Computed values

## gas-phase reaction Mo(NEtMe)4 → MoH(NEtMe)3 + MeN=CHMe
ωB97M(2)//PBE0-D3(BJ) results
remark: not checked against measurements; the saddle lies below the separated products; the products need a change of spin
H_TS − H_reactants at 298 K, single step: 96.8 kJ/mol

## adlayer of CN on the Al-terminated (100) surface of RuAl, 1.07 nm² cell
rev-vdW-DF2 results
remark: the surface itself rearranges; at best metastable in rev-vdW-DF2; may be far too high, as forms that rebuild the surface were set aside
eΦ at an adsorbate coverage of 11.2 per nm²: 6.95 eV
average net Bader charge on each adsorbate at 11.2 nm^-2: -1.10 e

## gas-phase dissociation MgH(OMe) → MgH + OCH3
r²SCAN-D4//ωB97X-D3(BJ) results
remark: not checked against measurements
bond dissociation energy D_0: 3.87 eV

## transition state for the gas-phase ligand-exchange reaction Co(CH2CHCH2)(CO)3 + Zn(C2H5)2 → Co(C2H5)(CO)3 + Zn(CH2CHCH2)(C2H5), singlet path
ωB97X-D3(BJ) results
breaking Co–C bond length: 2.13 angstrom
order of the breaking cobalt-carbon bond from Mayer analysis: 0.69
breaking Zn–C bond length: 2.57 angstrom
order of the breaking zinc-carbon bond from Mayer analysis: 0.13
interatomic distance R(Co-C) of the incipient bond: 2.09 angstrom
BO_Mayer(Co–C) of the forming bond: 0.81

## clean Mo(110) vs. amorphous SiO2 with 4.1 OH/nm², initial uptake of MoCl5 after the inhibitor acetone (100 Pa; a full layer wherever it stays), precursor at 10 Pa
transition-state theory on rev-vdW-DF2//r²SCAN+rVV10 (no better than guessing on published processes) results
remark: this method missed its lab check on sticking probabilities; first steps on ideal surfaces, not a film's selectivity; one patch of a glass that a learned potential made; the limits are for a further step that takes 1 s or no time; the slab has a lower form; this approach missed its lab check on selectivity; uptake on Mo(110) is rough; uptake on SiO2 may be too low
log10 uptake-rate ratio, Mo(110) over SiO2, at 250 °C (lower bound): -4.0
log10 uptake-rate ratio, Mo(110) over SiO2, at 400 °C (lower bound): -6.2
log10 uptake-rate ratio, Mo(110) over SiO2, at 550 °C (lower bound): -7.5
upper bound for the uptake rate on Mo(110) relative to that on SiO2, as log10, at 250 °C: 2.0
upper bound for the uptake rate on Mo(110) relative to that on SiO2, as log10, at 400 °C: 2.5
upper bound for the uptake rate on Mo(110) relative to that on SiO2, as log10, at 550 °C: 2.8

## vacant O site near the interface of SiO2 on 4H-SiC (0001) and (000-1), 3.4 Å into the amorphous SiO2 from interface 1, the Si face, (0001), of 4H-SiC against SiO2, at a site bonded to 2 Si
HSE06 results
remark: one site in one model; this method missed its lab check
effective correlation energy U_eff at charge state +1: -0.56 eV

## TaCl5⁻ production from (TaCl5)2(g) by electron attachment with loss of neutral TaCl5
ωB97M-V//ωB97X-D3(BJ) results
remark: not checked against measurements
thermodynamic energy threshold E_thr at 0 K: -1.98 eV

## amorphous InGaZnO4 of low density (5.53 g/cm³), O atom (of a hydroxyl; neighbours Ga at 1.88 Å (which has 4 O), Zn at 2.09 Å (4 O), Zn at 2.12 Å (5 O); H at 0.976 Å; 0.98 Å from the defect) at interstitial H (charge +1; as a hydroxyl; nearest metals Ga at 2.3 Å, Zn at 2.6 Å, Zn at 2.7 Å, Ga at 2.9 Å and In at 3.1 Å)
r²SCAN ΔSCF results
remark: a learned potential made the glass; without the cell's charged background, about 0.2 eV higher per unit of positive charge
O 1s core-level shift (CLS) from the mean O binding energy in the pristine film: 2.58 eV